First-principles data

- ThOTe (P4/nmm, #129): Boltzmann equation in the hybrid HSE06+D3 (remark: relaxed again to a c axis 17% shorter than its try's) ratio of maximum to minimum directional lattice thermal conductivity at 300 K from the Boltzmann transport equation with HSE06 1.89, ratio of coherences' conductivity κC to total lattice thermal conductivity at 300 K (Boltzmann equation, HSE06) 1.18 %, phonon ⟨Γ/ω⟩ at 300 K (HSE06, BTE) 1.12 %, smallest principal value of the HSE06 BTE lattice thermal conductivity tensor at 300 K 5.35 W m⁻¹ K⁻¹, HSE06-BTE ⟨κl⟩ at 300 K 8.51 W m⁻¹ K⁻¹, HSE06 mean lattice thermal conductivity κ_lat at 300 K including boundary scattering in 20 nm grains 3.76 W m⁻¹ K⁻¹
- Cd₂Sn₂Sb₃P (C2, #5): Boltzmann equation in the hybrid HSE06 (remark: k-mesh untested) ratio of maximum to minimum directional lattice thermal conductivity at 300 K from the Boltzmann transport equation with HSE06 1.09, smallest eigenvalue of the HSE06 κl tensor at 300 K 4.65 W m⁻¹ K⁻¹, HSE06-BTE ⟨κl⟩ at 300 K 4.90 W m⁻¹ K⁻¹
- GdSbTe₃ (R3m, #160): Boltzmann equation in the hybrid HSE06+D3 (remark: without scattering by spins) ratio of maximum to minimum directional lattice thermal conductivity at 300 K from the Boltzmann transport equation with HSE06 1.60, smallest principal value of the HSE06 BTE lattice thermal conductivity tensor at 300 K 2.11 W m⁻¹ K⁻¹, orientation-averaged phonon thermal conductivity at 300 K calculated with the HSE06 hybrid functional 2.96 W m⁻¹ K⁻¹
- Cu₂CoSiO₅ (C2/m, #12): Boltzmann equation in the hybrid HSE06 (remark: without scattering by spins) ratio of maximum to minimum directional lattice thermal conductivity at 300 K from the Boltzmann transport equation with HSE06 2.52, smallest principal value of the HSE06 BTE lattice thermal conductivity tensor at 300 K 1.78 W m⁻¹ K⁻¹, HSE06-BTE ⟨κl⟩ at 300 K 3.03 W m⁻¹ K⁻¹, HSE06 mean lattice thermal conductivity κ_lat at 300 K including boundary scattering in 50 nm grains 1.9 W m⁻¹ K⁻¹